DFT results

Within HISS, Rh₁₄CuAl in P4/mmm is found to have an electronic DOS in a window of about ±0.4 eV centered on the Fermi energy of 0.678 states/eV per atom.

Within HSE12s, the (10-10) surface of CaPtSn in P-62m (19.1 Å film) is found to have an electron work function of 3.06 eV.

AuBi (110) in Fm-3m (18.6-Å-thick slab) was studied in WC, where its electronic DOS in a window of about ±0.2 eV centered on the Fermi energy equals 0.502 states/eV per atom.

Within r2SCAN+rVV10, L12 ScRh₃ (311) (5.8-Å-thick slab) is found to have an electronic DOS in a window of about ±0.2 eV centered on the Fermi energy of 1.071 states/eV per atom.

A neutral Sn vacancy in CuSnBiSe3 in P21/m (24-atom cell, from the pure elements) was studied in r2SCAN+rVV10, where its formation energy E_f equals 0.71 eV.

Cs₂HfCl₄Br₂ (100) in C2/m (12.7-Å-thick slab) was studied in DFT-HSE06, where its avg. NN distance r_NN equals 2.745 angstrom, its vertical distance between the film's topmost and bottommost nuclei equals 10.90 angstrom and its shortest interatomic distance equals 2.443 angstrom.

Within DFT-HSE06, TaMo₃C₂N₂ (11-20) in P-6m2 (7.2-Å-thick slab) is found to have a calculated band-gap energy of 0.00 eV.

A neutral Sr-on-Ga antisite in SrPt3Ga2 in P6/mmm (36-atom cell, from the pure elements) was studied in DFT-r2SCAN, where its formation energy E_f equals 2.85 eV.

Within DFT-r2SCAN, the point defect Se_P (3-fold site) in CsCdInP₂ in C2/m (1-in-12 replacement) is found to have an a-axis length of 13.99 angstrom, a length of lattice vector b of 4.476 angstrom, a cell parameter along the c axis of 10.21 angstrom, an average distance from the dopant site to its 3 nearest neighbors of 2.799 angstrom and a volume change per atom of 1.765 %.

Within DFT-r2SCAN, LaInSe₂ in R-3m is found to have an average volume per atom of 31.9 Å³/atom.

Within DFT-PBEsol, FeMoO₄ in F-43m is found to have an electronic DOS in a window of about ±0.4 eV centered on the Fermi energy of 0.375 states/eV per atom, a near-E_F spin polarization of -100 % and a largest on-site spin moment of 3.272 μ_B.

CaAg₂In (110) in Fm-3m (9.8-Å-thick slab) was studied in r2SCAN+D3(BJ)-ATM, where its surface energy per unit area equals 0.87 J m⁻².

Within DFT-PBEsol, a (11-20)-oriented film of BaLaPd₂Ga₂ (roughly 9 Å in thickness, outermost Ga sites occupied by Sn) is found to have an avg. NN distance r_NN of 2.749 angstrom, a thickness excluding van der Waals radii of 7.516 angstrom and a distance from a substituent to the closest unsubstituted atom of the slab of 2.670 angstrom.

The point defect P_Se (site 2 of 4) in ordered In₀.₂₅Ga₀.₇₅Se in Pmm2 (1-in-16 replacement) was studied in rVV10 (remark: doubtful: the moment doesn't fit the electron count, so bands are partly filled on this k-mesh), where its net spin magnetization integrated over the cell equals 0.562 μ_B and its largest on-site spin moment equals 0.131 μ_B.

The point defect Nb_Mo in Cs₃MoO₃F₃ in R3 (1-in-4 replacement) was studied in DFT-r2SCAN, where its ΔE_sub equals 0.07 eV.

ordered Mg₀.₅Cd₀.₅Se in Cm was studied in DFT-HSE06, where its calculated band-gap energy equals 2.42 eV.